tetragonal Y$_{4}$ZrRh$_{5}$ in P4/mmm
functional: r2SCAN
450 nm reflectance: 33 %
550 nm reflectance: 41 %
633 nm reflectance: 52 %
650 nm reflectance: 54 %

LaSc3Cu8 in P3m1
functional: r2SCAN
450 nm reflectance: 45 %
550 nm reflectance: 56 %
633 nm reflectance: 61 %
650 nm reflectance: 62 %

ZrTiB4 in P6/mmm
functional: r2SCAN
450 nm reflectance: 50 %
550 nm reflectance: 55 %
633 nm reflectance: 56 %
650 nm reflectance: 56 %

HfZr3 in P63/mmc
functional: r2SCAN
450 nm reflectance: 60 %
550 nm reflectance: 63 %
633 nm reflectance: 61 %
650 nm reflectance: 60 %